First-principles data

polar o-ZrO2 co-doped on the cation sublattice with Al (9.38%) and V (9.38%) (relaxed lattice parameters and positions (zero stress), one Zr26Al3V3O64 SQS, no configurational averaging) was studied in PBEsol (remark: not checked against measurements; the polar phase is strongly distorted), where its lattice constant a equals 5.273 Å, its lattice constant b equals 4.986 Å and its lattice constant c equals 5.038 Å.
Mo [Im-3m] (hydrostatic pressure fixed at 8 GPa) was studied in RPBE, where its lattice constant a equals 3.144 Å. As measured, Mo (Im-3m) at ambient pressure has a = 3.15 Å.
Within LDA, wz-AlN:Mg,V with 25% Mg and 12.5% V as percentages of all cation sites (relaxed lattice parameters and positions (zero stress), one Al30Mg12V6N48 SQS, no configurational averaging) (remark: not checked against measurements) is found to have a lattice constant a of 3.162 Å and a lattice constant c of 4.977 Å.
Within r2SCAN+rVV10, zinc blende Al0.67Sc0.33N with Be on 6.25% of the cation sites and compensating vacancies on 2.08% of the N sites (stress-free, one quasi-random Al29Sc16Be3N47 cell) (remark: not checked against measurements) is found to have a lattice constant a of 4.508 Å.
Within RPBE, LuPtP [P-6m2] (remark: the lattice has imaginary phonons at 295 K in one or more functionals) is found to have a lattice constant a of 4.121 Å and a lattice constant c of 3.856 Å.
Zr-doped anatase TiO2 (1 Zr replacing Ti per 8 f.u.) (fully optimized at 0 GPa, space group P-42m, anatase prototype axes, a ≤ b) was studied in PBEsol (remark: not checked against measurements), where its lattice constant a equals 3.796 Å, its lattice constant b equals 3.796 Å, its lattice constant c equals 9.721 Å and its volume per formula unit equals 35.01 Å³.
Within r2SCAN+rVV10, ZrO2 in the polar orthorhombic Pca2_1 structure with Ga replacing 3.12% and Sc replacing 3.12% of the cations, charge-balanced by vacancies on 1.56% of the O sites (relaxed lattice parameters and positions (zero stress), one Zr30GaScO63 SQS, no configurational averaging) (remark: not checked against measurements) is found to have a lattice constant a of 5.257 Å, a lattice constant b of 5.055 Å and a lattice constant c of 5.084 Å.
Within r2SCAN+rVV10, layered hexagonal (held flat) Al0.83Sc0.17N with In on 16.7% of the cation sites (stress-free, one quasi-random Al32Sc8In8N48 cell) (remark: not checked against measurements) is found to have a lattice constant a of 3.429 Å and a lattice constant c of 4.380 Å.
Within r2SCAN+rVV10, polar o-HfO2 co-doped on the cation sublattice with Sc (12.5%) and Ta (12.5%) (relaxed lattice parameters and positions (zero stress), one Hf24Sc4Ta4O64 SQS, no configurational averaging) (remark: not checked against measurements) is found to have a lattice constant a of 5.214 Å, a lattice constant b of 4.993 Å and a lattice constant c of 5.026 Å.
Within PBEsol, polar o-Hf0.5Zr0.5O2 co-doped on the cation sublattice with Lu (6.25%) and Ta (6.25%) (relaxed lattice parameters and positions (zero stress), one Hf14Zr14Lu2Ta2O64 SQS, no configurational averaging) (remark: not checked against measurements) is found to have a lattice constant a of 5.243 Å, a lattice constant b of 5.036 Å and a lattice constant c of 5.060 Å.
Within r2SCAN+rVV10, vacancy-compensated Ga-doped Pca2₁ ZrO2, Ga on 6.25% of cation sites and vacancies on 1.56% of O sites ((111) thin film under +3% biaxial strain, one quasirandom Zr30Ga2O63 supercell) (remark: not checked against measurements; the polar phase is strongly distorted) is found to have a lattice constant a of 5.313 Å, a lattice constant b of 5.123 Å and a lattice constant c of 5.107 Å.
polar orthorhombic ZrO2 (space group 29) with a cation-site Sn fraction of 12.5% (relaxed lattice parameters and positions (zero stress), one Zr28Sn4O64 SQS, no configurational averaging) was studied in LDA (remark: not checked against measurements), where its lattice constant a equals 5.222 Å, its lattice constant b equals 5.012 Å and its lattice constant c equals 5.035 Å.